crystal & case & theory & remark & result \\
\hline
bare Mo(110) & MoCl5 adsorbed on a full inhibitor layer of C6H6 (bound by C6H6 → C6H5* + ½ H2; 2.6 per nm²), 1.54 nm² cell & transition-state theory on r2SCAN+rVV10 & not checked against measurements; the adsorbed precursor is ionized, so this holds only at about one per cell; with estimated vibrations & Arrhenius activation energy of molecular desorption (400 °C) 1.77 eV; log10 of the prefactor of molecular desorption in s⁻¹ (400 °C) 16.8; log10 of the rate constant of molecular desorption in s⁻¹ (250 °C) -0.2; log10 of the rate constant of molecular desorption in s⁻¹ (400 °C) 3.6; log10 of the rate constant of molecular desorption in s⁻¹ (550 °C) 6.0 \\
W(110) (clean surface) & (cyclopentadienyl)tris(dimethylamido)hafnium adsorbed on a full inhibitor layer of benzotriazole (bound by benzotriazole → C6H5N3*; 2.0 per nm²), less one molecule per cell,, 1.48 nm² periodic slab model & transition-state theory on rev-vdW-DF2//r2SCAN+rVV10 & not checked against measurements; with estimated vibrations & Arrhenius activation energy of molecular desorption (250 °C) 2.13 eV; log10 of the rate constant of molecular desorption in s⁻¹ (150 °C) -1.4; log10 of the rate constant of molecular desorption in s⁻¹ (250 °C) 3.5; log10 of the rate constant of molecular desorption in s⁻¹ (350 °C) 6.7 \\
Ru(0001) (clean surface) & (ethylcyclopentadienyl)(pyrrolyl)ruthenium adsorbed on a full inhibitor layer of (dimethylamino)trimethylsilane (bound by SiMe3(NMe2) → SiC5H14N* + ½ H2; 1.9 per nm²), less one molecule per cell,, 1.57 nm² periodic slab model & transition-state theory on rev-vdW-DF2//r2SCAN+rVV10 & not checked against measurements; with estimated vibrations & Arrhenius activation energy of molecular desorption (250 °C) 2.03 eV; log10 of the rate constant of molecular desorption in s⁻¹ (150 °C) -6.1; log10 of the rate constant of molecular desorption in s⁻¹ (250 °C) -1.4; log10 of the rate constant of molecular desorption in s⁻¹ (350 °C) 1.7 \\
amorphous HfO$_{2}$ with 6.7 OH/nm² & tetrakis(ethylmethylamido)hafnium adsorbed on a full inhibitor layer of (dimethylamino)trimethylsilane (bound by SiMe3(NMe2) + H* → SiC3H9* + C2H7N; 2.5 per nm²), 1.19 nm² periodic slab model & transition-state theory on HSE06-D3(BJ)//r2SCAN+rVV10 & not checked against measurements; one patch of a glass that a learned potential made; with estimated vibrations & Arrhenius activation energy of molecular desorption (250 °C) 0.97 eV; log10 of the rate constant of molecular desorption in s⁻¹ (150 °C) 8.9; log10 of the rate constant of molecular desorption in s⁻¹ (250 °C) 11.1; log10 of the rate constant of molecular desorption in s⁻¹ (350 °C) 12.6 \\